zinc-blende GaAs, Ga antisite on the As site neighboring a Ga antisite on the As site, charge -1, spin 1/2, about C1 symmetry, nucleus: Ga with 3 As at 2.45 Å and 1 Ga at 2.55 Å, 2.55 Å from the atom with the most spin
functional: HSE06
remark: sensitive to the k-mesh
local spin population from Voronoi analysis: 0.192 electrons
N_s↑ − N_s↓ in the atom's PAW sphere: 0.021 electrons
p-projected spin magnetization within the atom's PAW sphere: 0.145 electrons
d-projected spin magnetization within the atom's PAW sphere: 0.012 electrons

Si(100)-(2×1), with one F on each dimer atom, etch step (*Si)2(*SiF)CF + F(g) → (*Si)2CF2 + *SiF• (F• breaking the C-Si dimer bond, from the C side; C in place of the reacting Si atom), 1.18 nm² cell
functional: rev-vdW-DF2//r2SCAN+rVV10
remark: not checked against measurements
minimum ΔE_rxn over the sites sampled (separated reactants → product): -2.79 eV

hydroxylated m-HfO2(-111) with 2.3 terminal OH, 2.3 bridging OH and 2.3 H2O per nm², surface Hf atom (bonded to 6 O, and to O of the adsorbate; 2.0 Å below the adsorbate-free surface's top heavy atom) beside intact adsorbed MoO2Cl2, surface coverage 0.76 nm⁻²
functional: PBEsol ΔSCF on r2SCAN+rVV10 geometries
remark: its lab check passed, but had no case like this; a bond of the surface opens; less sure for a transition metal in a compound
binding energy offset of the hafnium 4f7/2 photoemission peak from the substrate's own peak: 0.20 eV

non-crystalline SiOCN with 11 atom % H (represented by Si40O40N18C10H14), reaction Si-O + HBr → Si-Br + H-O of one molecule with one Si-O bond, local geometry of one site selected for a low transition state: Si–O 1.63 Å, Si–O–Si 156°, 4 O nearest neighbours at the attacked Si, 2 Si at the leaving O
functional: r2SCAN+rVV10
remark: this method missed its lab check on reaction energies; the glass is a bond-switching model
reaction energy relative to the gas-phase molecule and the pristine glass (negative = exothermic): 0.03 eV

O vacancy near the SiO2/Al0.25Ga0.75N interface, polar faces of Al0.25Ga0.75N, depth 1.4 Å in a-SiO2 from interface 2 with the N face (000-1) of Al0.25Ga0.75N, site with 2 Si neighbours
functional: HSE06
remark: one site in one model
total spin magnetic moment (q = +1): 1 Bohr magnetons
minimum Si–Si distance across the vacancy (q = +1): 3.58 Å
Hirshfeld spin population of the most spin-polarized atom, Si, charge state +1: 0.48 Bohr magnetons

gaseous Nb(O)HEt2⁻, doublet, rearranged, anion of: diethylhydridooxoniobium
functional: ωB97X-D3(BJ)
Hirshfeld atomic charge of Nb: 0.50 e
Hirshfeld atomic charge of O: -0.53 e
Nb Hirshfeld spin population: 0.85
O Hirshfeld spin population: -0.01

gas-phase dissociative ionization e⁻ + VCpF → VCp + F⁺ + 2 e⁻
functional: PBE0-D3(BJ)//ωB97X-D3(BJ)
remark: not checked against measurements
0 K thermochemical limit for the reaction: 23.94 eV

double-layer MoSSe with AbA BcB stacking order and Se-terminated outer surfaces (planes Se, Mo, S, S, Mo, Se), with -4% biaxial strain applied, stacking notation starts at the bottom, capitals mark anions
functional: r2SCAN+rVV10
remark: not checked against measurements
valence-band maximum (VBM) at Γ vs. vacuum above the slab: -5.182 eV
layer 1 character of the valence-band maximum (bottom layer = 1): 48 %
layer 2 character of the valence-band maximum (bottom layer = 1): 52 %
conduction band edge at a fraction 0.53 of the path from Γ to K with respect to the vacuum level above the slab: -3.837 eV
layer 1 character of the conduction-band minimum (bottom layer = 1): 59 %
layer 2 character of the conduction-band minimum (bottom layer = 1): 41 %

a-In–Ga–Zn–O with cation ratio In:Ga:Zn = 2:1:3, O atom (bonded to 1 In, 1 Ga and 2 Zn; 2.76 Å from the defect) at an O vacancy holding one H (charge +1; as H on metal; the missing O was bonded to 2 In, 1 Ga and 1 Zn; nearest metals Ga at 1.7 Å, In at 2.2 Å, In at 2.5 Å, Zn at 2.5 Å and Ga at 3.2 Å)
functional: r2SCAN
remark: such values missed their lab check; a learned potential made the glass
¹⁷O quadrupolar coupling constant C_Q: 2.58 MHz
EFG tensor asymmetry: 0.79

amorphous gallium-zinc oxide (2:1 Ga:Zn), O atom (bonded to 1 Ga and 3 Zn; 3.39 Å from the defect) at an O vacancy (charge 0; the missing O was bonded to 3 Ga; nearest metals Ga at 1.4 Å, Ga at 2.2 Å, Ga at 2.8 Å, Zn at 3.3 Å and Ga at 3.3 Å)
functional: r2SCAN
remark: such values missed their lab check; a learned potential made the glass
¹⁷O quadrupolar coupling constant C_Q: -2.23 MHz
EFG tensor asymmetry: 0.80

C substitution for Si at the Si-terminated CoSi2(111) ∥ N-terminated wurtzite AlN(000-1) CSL interface, substituting for Si 2.7 Å from the interface plane, one solute atom per 1.10 nm², matched at 9:13 surface cells, rotated by 13.9°, AlN strained by 0.7% and 0.7%
functional: r2SCAN
remark: not checked against measurements; an idealized interface, with no sites tried inside the AlN; may depend strongly on the coverage
E_seg relative to a substitutional site in bulk CoSi2 (negative if bound): -0.88 eV

amorphous indium-gallium oxide (2:1 In:Ga), O atom (bonded to 4 In; 2.80 Å from the defect) at an O vacancy (charge +2; the missing O was bonded to 3 In and 1 Ga; nearest metals In at 2.3 Å, Ga at 2.4 Å, In at 2.5 Å, In at 3.2 Å and Ga at 3.5 Å)
functional: r2SCAN
remark: not checked against measurements; a learned potential made the glass; without the cell's charged background, about 0.2 eV higher per unit of positive charge; with the core hole its sign may differ
initial-state contribution to the O 1s binding energy shift from the average over O atoms in the defect-free film: 0.29 eV
ΔE_B(O 1s, initial state) with respect to the same site in the defect-free cell: 0.17 eV